Simulation summary

1. AuLaGe (space group P-6m2, no. 187): r²SCAN main component V_zz of the EFG tensor at Au 40.3 ×10²¹ V/m², EFG asymmetry (Au) 0.00
2. IrY4Se2S (space group Imma, no. 74): r²SCAN main component V_zz of the EFG tensor at Ir -26.9 ×10²¹ V/m², EFG asymmetry (Ir) 0.04, magnitude of e²qQ/h at the Ir site 530 MHz, highest ν_NQR(Ir) 265 MHz
3. Sr6PtN (space group C2/m): r²SCAN+rVV10 main component V_zz of the EFG tensor at N -0.38 ×10²¹ V/m², EFG asymmetry (N) 0.12, magnitude of e²qQ/h at the N site 0.186 MHz, highest ν_NQR(N) 0.146 MHz
4. AlAuPd (space group Cmcm, no. 63): r²SCAN main component V_zz of the EFG tensor at Au -5.08 ×10²¹ V/m², EFG asymmetry (Au) 0.22
5. IrAg2O4 (space group C2/m, no. 12): r²SCAN main component V_zz of the EFG tensor at Ir -10.1 ×10²¹ V/m², EFG asymmetry (Ir) 0.51, magnitude of e²qQ/h at the Ir site 198 MHz, highest ν_NQR(Ir) 103 MHz
6. Ba2Sr2Pt (space group P4/mmm): r²SCAN main component V_zz of the EFG tensor at Pt -6.23 ×10²¹ V/m², EFG asymmetry (Pt) 0.00
7. La2RhIrAl4 (space group Amm2): r²SCAN main component V_zz of the EFG tensor at Ir 30.5 ×10²¹ V/m², EFG asymmetry (Ir) 0.35, magnitude of e²qQ/h at the Ir site 602 MHz, highest ν_NQR(Ir) 307 MHz
8. IrNi5Zr2 (space group Pbam, no. 55): r²SCAN main component V_zz of the EFG tensor at Ir -15.7 ×10²¹ V/m², EFG asymmetry (Ir) 0.20
9. AlHgSeBr (space group P3m1, no. 156): r²SCAN+rVV10 main component V_zz of the EFG tensor at Hg 2.03 ×10²¹ V/m², EFG asymmetry (Hg) 0.00, magnitude of e²qQ/h at the Hg site 19.0 MHz, highest ν_NQR(Hg) 9.48 MHz
10. ferrous mercury thiocyanate (space group I-4, no. 82): r²SCAN main component V_zz of the EFG tensor at C -3.56 ×10²¹ V/m², EFG asymmetry (C) 0.14
11. NpIrAl4Si2 (space group P4/mmm): r²SCAN main component V_zz of the EFG tensor at Ir 11.3 ×10²¹ V/m², EFG asymmetry (Ir) 0.23, magnitude of e²qQ/h at the Ir site 223 MHz, highest ν_NQR(Ir) 113 MHz
12. PtTiCa (space group P4/nmm, no. 129): r²SCAN main component V_zz of the EFG tensor at Pt -17.5 ×10²¹ V/m², EFG asymmetry (Pt) 0.00